| crystal | case | theory | remark | result |
|---|---|---|---|---|
| otherwise Cl-covered Si(001)-2×1 | reaction Si4H10(g) → Si2H5* + Si2H5* (dissociative adsorption) at the two atoms of one dimer (bare Si and bare Si), 2.36 nm² cell | transition-state theory on RPBE//r2SCAN+rVV10 | r2SCAN+rVV10 missed its lab check on barriers; a lower path may exist | log10 of the rate in s⁻¹ per unoccupied site for gas-phase reactant at 1 Torr crossing the barrier at 400 °C -8.4; log10 of the rate in s⁻¹ per unoccupied site for gas-phase reactant at 1 Torr crossing the barrier at 600 °C -6.5; log10 of the rate in s⁻¹ per unoccupied site for gas-phase reactant at 1 Torr crossing the barrier at 800 °C -5.3; log10 of the rate in s⁻¹ per unoccupied site for gas-phase reactant at 1 Torr crossing the barrier at 1000 °C -4.4 |
| hydroxylated α-cristobalite SiO2(101) with 4.9 single silanols per nm² | etch step (*O)3Si(OH) + FNO(g) → (*O)3SiF + OH(NO)(g) (FNO replacing OH), 1.63 nm² supercell | transition-state theory on ωB97M-V//r2SCAN+rVV10 with a CCSD(T) cluster correction | r2SCAN+rVV10 missed its lab check on barriers; a lower path may exist | base-10 logarithm of the forward rate per unoccupied site in s⁻¹, from the gas at 1 Torr, 25 °C -7.0; base-10 logarithm of the forward rate per unoccupied site in s⁻¹, from the gas at 1 Torr, 250 °C -3.6; base-10 logarithm of the forward rate per unoccupied site in s⁻¹, from the gas at 1 Torr, 600 °C -1.7; log10 k_ads→TS (s⁻¹) at 25 °C, adsorbed state as reactant -2.4; log10 k_ads→TS (s⁻¹) at 250 °C, adsorbed state as reactant 3.7; log10 k_ads→TS (s⁻¹) at 600 °C, adsorbed state as reactant 6.9 |